* Nb-Co-Cu compound Nb3Co2Cu (space group P-3m1), +2% uniaxial strain along [11-20]: r2SCAN+rVV10 density of states within about 0.2 eV of the Fermi level 0.824 states/eV per atom, energy relative to the unstrained cell 3.513 meV/atom, uniaxial stress, positive in tension 3.985 GPa
* Hf-In-Al compound Hf3In2Al (space group P4/mmm): DFT-PBEsol density of states within about 0.2 eV of the Fermi level 0.688 states/eV per atom, shear modulus (Hill average) 61.36 GPa, Young's modulus (Hill average) 155.6 GPa, elastic constant C11 192.5 GPa, elastic constant C12 67.20 GPa, elastic constant C13 78.58 GPa
* VW2Si2Ge (space group Cmmm): DFT-HSE06 density of states within about 0.2 eV of the Fermi level 0.513 states/eV per atom
* Y-Pt-Cu compound YPt2Cu (space group P4/mmm), on the lattice of YPt2Pd: AM05 density of states within about 0.2 eV of the Fermi level 0.189 states/eV per atom, mean Fermi velocity 6.854 10⁵ m/s
* Rh-Cu compound Rh2Cu3 (space group I4/mmm): DFT-PBEsol density of states within about 0.2 eV of the Fermi level 1.269 states/eV per atom, spin polarisation near the Fermi level -12.65 %, shear modulus (Hill average) 64.64 GPa, Young's modulus (Hill average) 175.7 GPa, elastic constant C11 285.8 GPa, elastic constant C12 163.5 GPa
* CsO2F2 (space group C2/m): AM05 (remark: doubtful: the average over energy may be far from the value at the Fermi level itself, and can even change the other way) density of states within about 0.2 eV of the Fermi level 1.088 states/eV per atom
* tin selenide SnSe (space group P3m1), on the lattice of SnS: DFT (LDA) (remark: doubtful: it relaxed to a cell whose proportions differ from the given one's by over 8%) density of states within about 0.2 eV of the Fermi level 0.197 states/eV per atom, mean Fermi velocity 8.205 10⁵ m/s
* NbAuAl (space group P63/mmc): OFR2 density of states within about 0.2 eV of the Fermi level 0.649 states/eV per atom
* InB3Sb4 (space group P-4m2): DFT (LDA) density of states within about 0.2 eV of the Fermi level 0.133 states/eV per atom
* γ′-Co3Ti, -3.6% biaxial strain in the (111) plane: MN15-L (remark: doubtful) density of states within about 0.2 eV of the Fermi level 0.798 states/eV per atom, mean Fermi velocity 2.994 10⁵ m/s, spin polarisation near the Fermi level -87.77 %, largest spin moment on one atom 1.409 μB
* Ir-Ni-In compound IrNiIn4 (space group P4/mmm): AM05 density of states within about 0.2 eV of the Fermi level 0.467 states/eV per atom
* hafnium vanadium gallium nitride HfV3Ga2N2 (space group P3m1): DFT (LDA) density of states within about 0.2 eV of the Fermi level 0.728 states/eV per atom